[SOGGA] tetragonal Zr4SeS3 (I4mm) (remark: doubtful): ΔE_mix vs. P4/nmm ZrS and P4/nmm ZrSe = 21.54 meV per atom